Calculated properties

## tetragonal Li$_2$Sn$_5$ (space group P4/mbm), r2SCAN-optimized geometry
LAK + Boltzmann transport with a constant mean free path results
remark: the same calculation in r2SCAN missed its lab check; a component's sign depends on the scattering that is assumed
ordinary Hall effect (OHE) coefficient in a weak a-axis magnetic field at 295 K (negative for electrons): 0.473 ×10⁻¹⁰ m³/C
295 K low-field ordinary Hall coefficient (B along c, electrons negative, holes positive): -0.263 ×10⁻¹⁰ m³/C
ordinary Hall coefficient R$_0$ in the weak-field limit at 295 K, averaged over directions (negative for electron-like carriers): 0.228 ×10⁻¹⁰ m³/C